Calculated properties

[scalar-relativistic PBE0] an isolated pair of neutral Ga and Sn atoms, lowest electronic state found, relative to the separate atoms (remark: not checked against measurements): interaction potential at an internuclear distance of 0.3 Å = 9480.3 eV, interaction potential at an internuclear distance of 0.35 Å = 6360.7 eV, interaction potential at an internuclear distance of 0.4 Å = 4477.3 eV, interaction potential at an internuclear distance of 0.45 Å = 3188.0 eV, interaction potential at an internuclear distance of 0.5 Å = 2267.3 eV, interaction potential at an internuclear distance of 0.6 Å = 1232.7 eV
[DFT-r2SCAN] amorphous InGaZnO4 (cooled at 3 K/ps), O atom (bonded to 3 In and 1 Ga at 1.94 to 2.34 Å), defect-free, quenched sample 4 (remark: such values missed their lab check; a learned potential made the glass): ¹⁷O quadrupolar coupling constant C_Q = 2.49 MHz, quadrupole asymmetry parameter η = 0.46
[B2GP-PLYP-D3(BJ)//ωB97X-D3(BJ)] gas-phase dissociative ionization e⁻ + SnMe3Br → SnMe2Br + CH3⁺ + 2 e⁻ (remark: not checked against measurements): thermochemical threshold at 0 K = 12.63 eV
[LC-ωPBE-D3(BJ)/SMD//B3LYP-D4 with no outer waters and a literature proton hydration energy] ionization of [SnCl2(OH)2(H2O)2] in water to its conjugate base [SnCl2(OH)3(H2O)]⁻ and H⁺ (remark: the same calculation in ωB97M-V/SMD missed its lab check; the method's mean absolute error on like measurements is 4.1 log units): pK_a at 25 °C = 3.0
[B2GP-PLYP-D3(BJ)//ωB97X-D3(BJ)] the gas-phase dissociative ionization e⁻ + AlH(vinyl) → AlH + C2H3⁺ + 2 e⁻ (remark: not checked against measurements): thermochemical threshold at 0 K = 10.95 eV
[rev-vdW-DF2//r2SCAN+rVV10] CH3 adsorbed on the clean, buckled-dimer Ge(100)-p(2×2) surface, molecular adsorbate, areal density 0.78 nm⁻² (remark: the same calculation in r2SCAN+rVV10 missed its lab check): energy of adsorption, negative when adsorption is favorable = -2.28 eV
[r2SCAN-D4//ωB97X-D3(BJ)] gas-phase dissociative electron attachment e⁻ + MoO2Cl(NEtMe) → MoO2Cl⁻ + NEtMe (remark: not checked against measurements; a ground state's spin is unsure): thermochemical threshold at 0 K = 1.29 eV
[DFT-r2SCAN] the (10-14)[1-210] symmetric tilt grain boundary in hcp Re: shortest Re–Re interatomic distance = 2.51 angstrom